At the r2SCAN+rVV10 level, a top Al atom (originally bonded to 6 F) carrying 2 CH3COO (the surface has 2 F fewer) on alpha-AlF3 (01-12), 6-fold coordinated site (simulation cell with a 1.92 nm² cross-section parallel to the surface) (remark: a state may be metastable) shows a q_Bader(Al) of 2.65 e, a total Bader charge of the ligands of -1.66 e, a displacement of the Al atom away from the surface of -0.07 Å, a length of the shortest bond between Al and a surface atom of 1.79 Å and a CN of Al to the surface (remaining bonds, excluding ligands) of 4.